Calculated properties

the reaction CoCp2* + O* → Co(Cp)* + cyclo[CH(O)CHCHCHCH]* on Co(0001)
functional: r²SCAN+rVV10//rev-vdW-DF2
remark: this method puts whole depositions too far uphill
energy change of the surface reaction, each species adsorbed on its own: -0.95 eV